* intermetallic RuPt (No. 123): GGA-PBEsol V/N 14.1 Å³ per atom